DFT results

[WC] AlIn2GaN4 (space group Cmmm), in the unit cell of ScIn2AlN4: theoretical minimum direct band gap = 0.441 eV